DFT results

NaCuVO4 (space group Cmcm); GGA-PBE (remark: doubtful); formation energy per atom -1.85 eV atom⁻¹
Sc4In3N7 (space group R-3m), R-3m order with 14% unlike pairs; PET-MAD-S 1.6 (machine-learned potential); formation energy per atom -1.24 eV atom⁻¹
PdNiCuAg (space group Cm); DFT-LDA (remark: doubtful: it includes the strain energy of another functional's geometry); formation energy per atom 0.16 eV atom⁻¹
Ba2FeNbO6 (space group P4/mmm); GGA-PBEsol; formation energy per atom -2.58 eV atom⁻¹
ordered Sn0.5Ge2.5V2 (space group I-4); GGA-PBEsol; formation energy per atom 0.15 eV atom⁻¹
ilmenite-type AgBiO3; optB88-vdW; formation energy per atom -0.69 eV atom⁻¹
Ge2Ga2Se5 (space group P-3m1); r²SCAN (remark: doubtful: it includes the strain energy of another functional's geometry); formation energy per atom -0.35 eV atom⁻¹
europium-intercalated graphite (EuC6); GGA-PBEsol (remark: doubtful); formation energy per atom -0.16 eV atom⁻¹